Simulation summary

[SOGGA] Cd3STe2 in Imm2, -2% biaxial strain in the (001) plane: CBM effective mass = 0.07 m_e
[PBEsol] monoclinic Cs₂Rb₂TeSe in P2₁/m (remark: doubtful: it relaxed to a cell whose proportions differ from the given one's by over 8%): CBM effective mass = 0.31 m_e
[LAK] tetragonal RbKSnCl₆ in I4̄: CBM effective mass = 0.55 m_e
[r2SCAN+D3(BJ)] monoclinic CdSbO₂F in P2₁/m, -1% axial strain in the [010] direction: CBM effective mass = 1.09 m_e
[r2SCAN+rVV10] orthorhombic tin monoselenide in Pnma, [010]–[001] shear strain: +2.25%: CBM effective mass = 0.22 m_e
[r2SCAN] 15R-ZnS in R3m, +4.5% biaxial strain in the (0001) plane, other dimensions held: CBM effective mass = 0.18 m_e; vs measured: unstrained ZnS (phase not stated): electron mass = 0.28 m_e (at Γ)
[r2SCAN] orthorhombic perovskite potassium niobium oxide, pressurized to 7.5 GPa: CBM effective mass = 0.46 m_e
[HSE06] monoclinic Mg₂Hf₂SnO₈ in C2/m: CBM effective mass = 0.44 m_e
[r2SCAN+D3(BJ)] C18H12P4 in P-1: CBM effective mass = 1.17 m_e
[r2SCAN+D3(BJ)] monoclinic C₂H₅F₆N₂Sb in P2₁/c: CBM effective mass = 1.21 m_e
[PBEsol] Cs2Mg2KTlTe4 in Cm, +3% shear strain between [100] and [010] (remark: doubtful): CBM effective mass = 0.41 m_e
[revTPSS] cubic Ba₂BiTaO₆ in Fm3̄m, pressurized to 10 GPa: CBM effective mass = 0.80 m_e
[vdW-DF3-opt2] hexagonal Ba₂SrCl₆ in P6̄2m: CBM effective mass = 0.58 m_e
[HSE06] triclinic Mg₄CdHgS₆ in P1: CBM effective mass = 0.26 m_e
[PBEsol] La2YBiO4Te2 in Amm2 (remark: doubtful: the result may have an error that comes from the set-up or the analysis): CBM effective mass = 1.22 m_e
[WC] half-Heusler NbIrGe: CBM effective mass = 0.22 m_e
[GLLB-SC] orthorhombic CBr₃F (tribromofluoromethane) in Pnma, pressurized to 1.5 GPa (remark: doubtful): CBM effective mass = 1.50 m_e
[PBEsol] rhombohedral ordered ZnS₀.₆Se₀.₄ in R3m, ε = -2.25% along [0001], all other strain components zero: CBM effective mass = 0.14 m_e
[PBEsol+D3(BJ)] trigonal Na₂SrSe₂ in P3̄m1, (112̄0)-plane biaxial strain: +1%: CBM effective mass = 0.22 m_e
[r2SCAN] tetragonal K₅AgO₂Te in P4/mmm: CBM effective mass = 1.13 m_e
[LDA] MgInAlTe4 in I-4: CBM effective mass = 0.38 m_e
[optB88-vdW] C26H26S2 in P-1, at 1 GPa (remark: doubtful): CBM effective mass = 3.06 m_e
[rVV10] triclinic C₇H₁₀Se₅ in P1 (remark: doubtful): CBM effective mass = 3.55 m_e
[mBJ] RhBiS in P213, at 3 GPa (remark: doubtful): CBM effective mass = 0.54 m_e
[PBEsol] 3R-LaCuO₂, (101̄0)-plane biaxial strain: +0.8%: CBM effective mass = 0.76 m_e
[SCAN] trigonal Ga₂Al₂PAs₃ in P3m1 (remark: doubtful): CBM effective mass = 0.32 m_e
[r2SCAN] LT-TiPtGe, [001]–[110] shear strain: +3.6% (remark: doubtful): CBM effective mass = 0.59 m_e
[r2SCAN] monoclinic Sr₂YBiO₂Te₃ in Cm, (001)-plane biaxial strain: +2.4%, cell clamped out of plane: CBM effective mass = 0.78 m_e
[PBEsol] NaSnF2Br in P21/m, on the lattice of NaSnF2Cl: CBM effective mass = 0.63 m_e
[TASK] TiSnPtS6 in R3, +1% biaxial strain in the (0001) plane: CBM effective mass = 1.39 m_e
[PBEsol] monoclinic HgTl₂PbBr₄ in C2/m, (100)-plane biaxial strain: -1.5%, cell clamped out of plane: CBM effective mass = 0.28 m_e
[r2SCAN] K6H2ClF3 in Cm: CBM effective mass = 0.55 m_e